compound; symmetry; functional; remark; result
LiCr5S8; C2/m, #12; r2SCAN meta-GGA; the magnetic order is undecided; "maximum on-site magnetic moment 3.05 μB; μ_0M 0.73 T; modulus of the electron spin polarization P(E_F) 100 %; magnetic energy difference ΔE = E_other − E_FM (lowest-energy other order) 4 meV per magnetic atom"
Rb2FeF6; C2/m, #12; r2SCAN+U; the magnetic order is undecided; "maximum on-site magnetic moment 3.29 μB; μ_0M 0.33 T; magnetic energy difference ΔE = E_other − E_FM (lowest-energy other order) 0.0 meV per magnetic atom"